Formula	Space group	System	Functional	Remark	Highest-frequency Γ mode without LO–TO splitting [cm⁻¹]
tetragonal CsAuBr3 perovskite	I4/mmm	-	GGA-PBE	without LO-TO splitting	230
L10 NiFe	-	+0.8% strain applied along the [001] axis	GGA-PBEsol	without LO-TO splitting	296
ordered Mg0.2Zn0.8O	I-4m2	-	SevenNet-0 (machine-learned potential)	without LO-TO splitting	590
strontium hafnium sulfide (SrHfS3)	P3m1	-	GGA-PBEsol	without LO-TO splitting	356